Computed values

At the LAK level, interstitial F in a stack of monoclinic HfO2(010) between TiN(001) electrodes with 3.7 more O per nm² (2.6 Å from the electrode's outer plane at interface 1, 9.4×10¹³ per cm²) (remark: one site in one model; includes a wider rearrangement of the stack; not checked against measurements) shows an E_form (E_F = electrode Fermi level, μ referenced to molecular F2) of -3.22 eV.

At the transition-state theory on HSE06-D3(BJ)//r2SCAN+rVV10 level, tetrakis(dimethylamido)hafnium adsorbed on a full inhibitor layer of butyl(dimethylamino)dimethylsilane (bound by SiMe2(nBu)(NMe2) + H* → SiC6H15* + C2H7N; 2.1 per nm²) on a-SiO2 slab with 4.1 surface OH per nm² (in-plane cell area 1.45 nm²) (remark: not checked against measurements; one patch of a glass that a learned potential made; the slab has a lower form; with estimated vibrations) shows an E_a(molecular desorption, 250 °C) in the Arrhenius rate law of 0.80 eV, a base-10 logarithm of the rate constant for desorption of the intact molecule in s⁻¹ at 150 °C of 9.6, a base-10 logarithm of the rate constant for desorption of the intact molecule in s⁻¹ at 250 °C of 11.4 and a base-10 logarithm of the rate constant for desorption of the intact molecule in s⁻¹ at 350 °C of 12.6.

At the HISS level, a Si dangling bond (backed by two Si and one Ge, a model of the Pb1 centre) near the interface of SiO2 on Si0.75Ge0.25(001) pseudomorphic to Si (1.0 Å into the Si0.75Ge0.25 from interface 1, total charge +1, reaction: Si-H + H on an anion → bare Si + H2) (remark: one path at one site in one model; the H2 is bound to the site; the same calculation in HSE06 missed its lab check) shows a reverse barrier of 0.16 eV.

At the r2SCAN level, the point defect H_{O} in ferroelectric orthorhombic ZrO2 (lattice site of multiplicity 4 and Wyckoff letter a, bonded to 3 Zr and 1 O, bond lengths averaging 2.23 Å) shows a minimum H–Zr interatomic distance in charge state 0 of 2.07 Å, a displacement of H from the lattice site in charge state 0 of 0.15 Å, a minimum H–Zr interatomic distance in charge state -1 of 2.05 Å and a displacement of H from the lattice site in charge state -1 of 0.41 Å.

According to ωB97M-V/SMD//B3LYP-D4, aqueous-phase scission of the gallium–nitrogen bond in GaCl2(H2O)-NH2 (a molecular model for GaN) by the OH⁻ ion (1 M etchant, +3 explicit H2O, hydrolytic cleavage) (remark: this method missed its lab check; the change with temperature is unreliable; the metal has fewer neighbors than in many solids, so may react far more easily than its film; the metal may hold too few waters; ωB97M-V's barriers on metals are below measured ones) has a ΔG‡(80 °C, largest rise from reactants or any earlier minimum) of 26.0 kJ/mol and a log10(k_Eyring/s⁻¹) per bond at 80 °C with 1 mol/L etchant of 9.0.

At the r2SCAN level, an added chlorine atom in amorphous Ta2N (in one cell, at the most stable site, with nearby atoms Ta 2.51, Ta 2.56, Ta 2.67, Ta 2.68, Ta 2.78, N 2.79 Å away) (remark: a most stable site has a host atom moved to another place, and a lower one may have been missed; a learned potential made the glass) shows a Cl Bader charge of -0.82 e, an est. partial vol. of Cl of 15.3 Å³ and a maximum host-atom displacement (N atom) of 2.44 Å.

According to PBEsol, diffusion of the O vacancy along the Σ5 (210)[001] symmetric tilt grain boundary in rock-salt MgO (defect charge +2) (remark: not checked against measurements; no finite-size charge correction) has a migration activation energy E_a,m parallel to [001] of 1.30 eV, a migration activation energy E_a,m parallel to [1-20] of 1.43 eV and a lowest activation energy for migration along the boundary minus that in the bulk of -0.78 eV.

According to HSE06 on r2SCAN geometries, an O atom (bonded to 3 In; 2.73 Å from the defect) at an O vacancy holding one H (charge +1; as H on metal; the missing O was bonded to 3 In; nearest metals In at 2.1 Å, In at 2.3 Å, In at 2.5 Å, In at 3.1 Å and In at 3.2 Å) in amorphous In-Zn oxide (In:Zn = 5:1) (remark: such values missed their lab check; a learned potential made the glass) has a nuclear quadrupole coupling constant C_Q of ¹⁷O of 4.23 MHz.

According to PW6B95-D3(BJ)//ωB97X-D3(BJ), the reactant complex of the gas-phase reaction MoH2Cp2 + SiH3OSiOSiH3 → MoH(SiH(OSiH3)2)Cp2 (singlet; second reactant: a molecular model of a twofold Si, which is a silylene; surface modeled: silica) (remark: not checked against measurements) has a ΔH_298 with respect to the isolated reactants of -49.4 kJ/mol.

According to HSE06, the point defect Fe_{Si} in sinoite (Si2N2O) (lowest formation energy configuration for each q) (remark: the supercell may bias an open shell's anisotropy; not checked against measurements) has a formation energy change ΔE_form at the VBM for defect charge -2 and a -1.5% hydrostatic change in cell volume of 203 meV, a formation energy change ΔE_form at the VBM for defect charge -2 and a +1.5% hydrostatic change in cell volume of -209 meV, a strain-induced shift in formation energy under -2% in-plane biaxial strain on (001), q = -2, E_F = E_VBM of 473 meV, a strain-induced shift in formation energy under +2% in-plane biaxial strain on (001), q = -2, E_F = E_VBM of -541 meV, a change in defect formation energy at -1% strain under uniaxial stress along [100], charge state -2, Fermi level at the VBM of 133 meV and a change in defect formation energy at +1% strain under uniaxial stress along [100], charge state -2, Fermi level at the VBM of -150 meV.

According to r2SCAN, an O atom (of a hydroxyl; neighbours Zn at 2.00 Å (which has 3 O), In at 2.20 Å (5 O), In at 2.36 Å (6 O); H at 0.966 Å; 0.97 Å from the defect) at interstitial H (charge -1; as a hydroxyl; nearest metals Zn at 2.4 Å, In at 2.7 Å, In at 2.8 Å, Zn at 2.9 Å and In at 2.9 Å) in amorphous InGaZnO4 with a low mass density of 4.75 g cm⁻³ (remark: such values missed their lab check; a learned potential made the glass; metals trap two of the electrons, and in HSE06 such forms are almost never as stable as charge +1; includes a lasting rearrangement of the glass) has a nuclear quadrupole coupling constant C_Q of ¹⁷O of -6.35 MHz and a quadrupole asymmetry parameter η of 0.29.

At the ωB97M-V/C-PCM//B3LYP-D4 level, the wet chemical oxidation of the Ga-As bond in GaAs (cluster model Ga(OH)2(H2O)-AsH2) by aqueous Br2 (with 3 extra water molecules treated explicitly, 1 mol L⁻¹ etchant, oxidation via a multistep mechanism) (remark: this method missed its lab check; no saddle was found, so a constrained structure stands in for it; in ωB97M-V/SMD it lies below a neighboring minimum, so is no barrier from that side; includes the metal's uptake of water; the metal may hold too few waters) shows a Gibbs energy at 25 °C of the second transition state, where the arsenic–bromine bond forms, referenced to infinitely separated reactants of -127.4 kJ/mol.

At the B2GP-PLYP-D3(BJ)//ωB97X-D3(BJ) level, gaseous AlHMe2 (name: hydridodimethylaluminium (DMAH)) shows a vertical ionisation energy (VIE) of 10.02 eV and an adiabatic ionization energy (AIE) of 9.14 eV.

At the scalar-relativistic ωB97M-V level, a free pair of neutral rhenium and gold atoms (lowest-energy state found, with respect to the isolated atoms) (remark: not checked against measurements) shows an E_int at R = 0.45 Å of 7780.9 eV, an E_int at R = 0.5 Å of 5437.7 eV, an E_int at R = 0.6 Å of 2776.1 eV, an E_int at R = 0.7 Å of 1533.0 eV, an E_int at R = 0.8 Å of 883.4 eV and an E_int at R = 0.9 Å of 524.7 eV.

According to RPBE//rev-vdW-DF2, the H-transfer step from adsorbed CH2NC to the Co(0001) surface, CH2NC* → CHNC* + H* has an E_a from the adsorbed reactant of 0.76 eV.

At the PBEsol level, the band of the twist of SiH2 bonded to two Si (mixed with the motion of the slab's own bonds; one mode per cell) at the reacting site before the step SiH2* → Si* + H2(g) (bridging the two atoms of one dimer (Si and Si)) on (001)-oriented silicon (2×1 surface, bare apart from the active site) (2.4 nm² per periodic cell) shows a wave number (harmonic) of 524 cm^-1.